Simulation summary

| Formula | Functional | Remark | per-path rate constant for hopping in the lowest-barrier direction at 25 °C [s⁻¹] | per-path rate constant for hopping in the lowest-barrier direction at 100 °C [s⁻¹] | per-path rate constant for hopping in the lowest-barrier direction at 250 °C [s⁻¹] | per-path rate constant for hopping in the lowest-barrier direction at 400 °C [s⁻¹] |
|---|---|---|---|---|---|---|
| isolated cobalt adatom on Ru(0001) at full hydrogen coverage of the fcc hollows | transition-state theory on rev-vdW-DF2 with r2SCAN+rVV10's prefactor | the same calculation in r2SCAN+rVV10 missed its lab check on barriers | 650000 | 1.5e+07 | 5.3e+08 | 3.9e+09 |